First-principles data

[HSE06 on r2SCAN+rVV10 geometries] ZrO2:Tb (Pca2₁, 12.5% cation-site substitution, 3.12% of O sites vacant for charge balance), stress-free, one quasi-random Zr28Tb4O62 cell, uniform polarization reversal through the tetragonal structure (remark: not checked against measurements; a more distorted form of the stress-free polar phase is lower; the reversed state isn't stable): barrier to reach the tetragonal phase = 7.1 meV per formula unit
[r2SCAN+rVV10] ZrO2:Gd (Pca2₁, 12.5% cation-site substitution, 3.12% of O sites vacant for charge balance), (111) film at 0% biaxial strain, one quasi-random Zr28Gd4O62 cell, uniform polarization reversal through the tetragonal structure (remark: not checked against measurements; a more distorted form of the stress-free polar phase is lower; the reversed state isn't stable): barrier to reach the tetragonal phase = 5.4 meV per formula unit